Computed values

Calculations on Y$_3$CoGa$_3$Sn$_2$ (No. 189) with r²SCAN yield a reflectance at 450 nm of 54 %, a reflectance at 550 nm of 52 %, a reflectance at 633 nm of 52 % and a reflectance at 650 nm of 52 %.